Calculated properties

At the DFT (r2SCAN) level, orthorhombic Sr2IrO3 (Immm, orthorhombic) shows a C11 of 145 GPa, a C12 of 54.9 GPa, a C13 of 61.0 GPa, a C22 of 422 GPa, a C23 of 61.7 GPa and a C33 of 260 GPa.